First-principles data

Compound & Case & Functional & Remark & Isotropic ¹¹B hyperfine coupling constant [MHz] & Dipolar hyperfine coupling T of ¹¹B (A∥ = a$_{iso}$ + 2T) [MHz] \\
\hline
h-BN & complex formed by a vacant B site and C replacing N (Va$_\text{B}$–C$_\text{N}$), at the measured lattice, charge -1, spin 1/2, about C1 symmetry, nucleus: B with 3 N at 1.42 to 1.47 Å, 2.4 Å from the atom with the most spin & r²SCAN on HSE06 geometries & a lower, rearranged state exists; in a test radical the isotropic part was over 25% off the all-electron value & 1.51 & 1.65 \\